First-principles data

NiPdIn4 (P4/mmm) was studied in PET-OMat-S (machine-learned potential), where its V/N equals 21.4 Å^3/atom. MgHfAgZn (F4̄3m) was studied in BEEF-vdW, where its V/N equals 18.6 Å^3/atom. Pt₃Ag₂Cu (P3̄m1) (ε = +2% along [112̄0], all other strain components zero) was studied in PET-MAD-S 1.6 (machine-learned potential) (remark: without LO-TO splitting), where its highest Γ-point phonon frequency equals 230 cm⁻¹. Within GGA-PBEsol, Ca₂SeF₂ (I4/mmm) (remark: doubtful: it relaxed to a cell whose proportions differ from the given one's by over 8%) is found to have a low-frequency dielectric constant of 15.5.